DFT results

r2SCAN gives H6RhSr2 in Fm-3m a density of 4.31 g/cc, a ΔE vs. competing phases of -12 meV/atom, a crystal binding energy relative to isolated atoms of 3.21 eV per atom and a DOS(E_F) of 0.15 per eV per atom.

r²SCAN+rVV10 predicts that GeSbTe2Cl in R3m has a density of 5.36 g/cc and a crystal binding energy relative to isolated atoms of 2.95 eV per atom.

r2SCAN gives FeH6Zn2 in Fm-3m a density of 5.35 g/cc, a ΔE vs. competing phases of 120 meV/atom and a crystal binding energy relative to isolated atoms of 2.29 eV per atom.

r²SCAN+rVV10 gives orthorhombic germanium selenide a density of 5.32 g/cc, a ΔE vs. competing phases of 29 meV/atom and a crystal binding energy relative to isolated atoms of 3.59 eV per atom. Measurements on it find a density of 5.529 g/cm³ (orthorhombic) and a cohesive energy of 642 kJ/mol (heats of formation).

r²SCAN+rVV10 gives MoN4Rb6 in P63mc a density of 4.36 g/cc, a ΔE vs. competing phases of 93 meV/atom and a crystal binding energy relative to isolated atoms of 3.01 eV per atom.

r2SCAN gives C2ScTc in R-3m a density of 6.42 g/cc, a ΔE vs. competing phases of 211 meV/atom, a crystal binding energy relative to isolated atoms of 6.63 eV per atom and a DOS(E_F) of 0.26 per eV per atom.

PBEsol predicts that Mg6RhCd2 in P-62m has a density of 4.42 g/cc and a DOS(E_F) of 0.36 per eV per atom.

r2SCAN gives potassium bicarbonate (KHCO3) in P1 a density of 2.09 g/cc and a crystal binding energy relative to isolated atoms of 4.83 eV per atom.

r²SCAN+rVV10 gives HgMg7O18Ta4 in P3 a density of 6.97 g/cc, a ΔE vs. competing phases of 25 meV/atom and a crystal binding energy relative to isolated atoms of 6.21 eV per atom.

r2SCAN gives antifluorite rubidium sulfide in Fm-3m a density of 2.87 g/cc, a ΔE vs. competing phases of -410 meV/atom and a crystal binding energy relative to isolated atoms of 2.70 eV per atom. Experimentally, Rb2S (Fm-3m) has a density of 2.9 g/cm³ and a cohesive energy of 192 kcal/mol (298 K).

r2SCAN gives HgInMg in I4mm a density of 8.32 g/cc, a crystal binding energy relative to isolated atoms of 1.65 eV per atom and a DOS(E_F) of 0.33 per eV per atom.

r2SCAN gives O3Rb2SbTl in P213 a density of 5.44 g/cc, a ΔE vs. competing phases of -25 meV/atom and a crystal binding energy relative to isolated atoms of 3.56 eV per atom.

r2SCAN predicts that CaN5Na3O7W4 in P1 has a density of 7.23 g/cc, a ΔE vs. competing phases of 39 meV/atom and a crystal binding energy relative to isolated atoms of 5.74 eV per atom.

r2SCAN predicts that CsF4Lu in Cmcm has a density of 5.00 g/cc, a ΔE vs. competing phases of 27 meV/atom and a crystal binding energy relative to isolated atoms of 5.33 eV per atom.

r²SCAN+rVV10 predicts that demicheleite-(Cl) (bismuth sulfochloride) in Pnma has a density of 5.81 g/cc, a ΔE vs. competing phases of 14 meV/atom and a crystal binding energy relative to isolated atoms of 3.13 eV per atom. Experimentally, it has a density of 6.04 g/cm³ (298 K, X-ray).

r²SCAN+D4 gives metaarsenous acid (HAsO2) in Pc a density of 3.48 g/cc and a ΔE vs. competing phases of 29 meV/atom.